gas-phase electron-impact dissociative ionization TaCl₄(NiPr₂) + e⁻ → NiPr₂⁺ (rearranged) + TaCl₄ + 2e⁻ by PBE0-D3(BJ)//ωB97X-D3(BJ) (remark: not checked against measurements) => thermochemical threshold energy at 0 K 7.86 eV
a 2-atom Ti cluster on bare cubic TaN(100), distorted, lowest form found, unreacted with the surface by RPBE (remark: the same calculation in r2SCAN+rVV10 missed its lab check; the intact adatom is only metastable; rests on an intact structure that is metastable against reacting with the surface; a soft, vacancy-free slab, unlike the real crystal) => binding energy per atom against isolated adatoms (positive if bound) 0.16 eV, energy to detach one atom as an isolated adatom 0.33 eV
ZnTe (F-43m) with a substitutional gallium concentration of 1.1×10²¹ cm⁻³ (6.25% of the zinc sublattice), periodic dopant array, charge state q = 0, cell fixed to the undoped r2SCAN+rVV10 lattice, no SOC by HSE06 on r2SCAN geometries (remark: not checked against measurements; unreliable, as the coarse k-mesh may polarize the carriers falsely; its carriers are neither clearly free nor bound) => spin splitting of the valence band edge (minority minus majority) 0.029 eV
an O vacancy near the interface of Al2O3 on In-terminated InAs(001), 3.2 Å into the amorphous Al2O3 from interface 2, the lower cation-terminated (001) face of InAs against Al2O3, at a site bonded to 3 Al by TASK (remark: one site in one model; a metastable level in HSE06; a nearby site is lower; a lower state of another sort isn't counted; the same calculation in HSE06 missed its lab check) => transition level above valence band of InAs (+1/0) 0.49 eV